Crystal	Space group	System	Method	Remark	Fermi-surface average of vF [10⁵ m/s]
Ni₃Si	#225	-	PBEsol	-	4.643
CuO₂Sc	#156	at the lattice parameters of CuGaO₂	LDA	-	1.520
CdMg₂Tl	#216	-	r2SCAN	doubtful	12.24
CsCl-type LiAg	Pm-3m	-	PBE	doubtful	9.940